{"compound": "Mo2IrRh", "space_group": "P4/mmm", "system": "biaxial ε∥ = +1.6%, (001) plane", "method": "PBEsol", "N(E) within ~0.2 eV of EF [states/eV per atom]": 0.522, "average electron speed at the Fermi level [10⁵ m/s]": 6.838, "energy relative to the unstrained structure [meV/atom]": 11.91, "average in-plane stress (tensile positive) [GPa]": 8.413}
{"compound": "Os6AlSi", "space_group": "P4/mmm", "method": "HSE06", "theoretical Eg [eV]": 0.00}
{"compound": "BeZn3S2Te2", "space_group": "Amm2", "method": "PET-OMat-S+D3(BJ) (machine-learned potential)", "ΔHf [eV atom⁻¹]": -0.57}
{"compound": "MoSnS2Te2", "space_group": "C2", "method": "PET-OMat-S (machine-learned potential)", "atomic volume [Å³/atom]": 38.4}
{"compound": "rhombohedral KNbO3", "space_group": "R3m", "system": "+1% biaxial strain in the (0001) plane", "method": "HSE06", "theoretical minimum direct energy gap [eV]": 4.623}
{"compound": "Y2InN", "space_group": "P6_3/mmc", "method": "PBEsol", "ΔHf [eV atom⁻¹]": -1.14}
{"compound": "RbCu2AgTeSe", "space_group": "Cm", "method": "LDA", "ΔHf [eV atom⁻¹]": -0.27}
{"compound": "Nb5V2", "space_group": "R-3m", "method": "HISS", "theoretical Eg [eV]": 0.00}